DFT (r2SCAN) predicts that Y2PdZnO6 (R-3) has a second-order elastic constant C13 of 73.56 GPa, a second-order elastic constant C33 of 118.1 GPa, a second-order elastic constant C44 of 37.91 GPa, a polycrystalline Poisson's ratio ν (Hill average) of 0.339, a v_L (polycrystal) of 5.351 km s⁻¹ and an isotropic aggregate V_S of 2.640 km s⁻¹.